| Compound | Symmetry | Case | Theory | Remark | Result |
|---|---|---|---|---|---|
| Sb2Te3 | C2/m | - | r2SCAN+rVV10 | - | averaged Sb self-IFC 80 N/m; averaged Te self-IFC 73 N/m |
| SrGeO4H2 | #122 | electrons | r2SCAN+SOC | - | thermopower at room temperature for a doping level of 1e+18 cm⁻³ -385 μV/K; thermopower at room temperature for a doping level of 1e+19 cm⁻³ -196 μV/K; thermopower at room temperature for a doping level of 1e+20 cm⁻³ -60 μV/K |
| Ta3SbP6O24 | #146 | electrons | HSE06+SOC | The electrons are so heavy that they may hop rather than move in bands, which the calculation assumes | thermopower at 900 K for a doping level of 1e+18 cm⁻³ -774 μV/K; thermopower at 900 K for a doping level of 1e+19 cm⁻³ -575 μV/K; thermopower at 900 K for a doping level of 1e+20 cm⁻³ -376 μV/K; thermopower at 900 K for a doping level of 1e+21 cm⁻³ -173 μV/K |
| MgCd2S3 | Imm2 | - | r²SCAN | - | C44 27.3 GPa; C55 27.4 GPa; C66 10.1 GPa |
| SrGe3S4 | #6 | - | HSE06+SOC | - | 600 K thermoelectric power (TEP) without doping -484 μV/K; 900 K thermoelectric power (TEP) without doping -309 μV/K |
| TbCs3F6 | #225 | electrons | r2SCAN+SOC | - | thermopower at room temperature for a doping level of 1e+18 cm⁻³ -399 μV/K; thermopower at room temperature for a doping level of 1e+19 cm⁻³ -209 μV/K; thermopower at room temperature for a doping level of 1e+20 cm⁻³ -67 μV/K |
| FeBa3SbO7 | #107 | at 600 K | r2SCAN+U | - | phonon frequency below which 50% of the heat is carried for a grain size of 100 nm 71 cm^-1; phonon frequency below which 90% of the heat is carried for a grain size of 100 nm 311 cm^-1 |
| HfGd2O5 | #15 | at 300 K | r²SCAN | - | phonon thermal conductivity 2.0 W/mK; κ_lat without phonon-isotope scattering 2.0 W/mK; lattice thermal conductivity κL for 100 nm grains 1.8 W/mK; phononic thermal diffusivity 0.85 mm²/s; CV 2.32 MJ/(m³ K); heat-capacity-weighted anharmonic phonon linewidth as a percentage of frequency 3.6 |